intermetallic MoFeNi [C2/m]; DFT-r2SCAN; logarithmic volume derivative of the magnetic moment: 1.38; bulk modulus: 216 GPa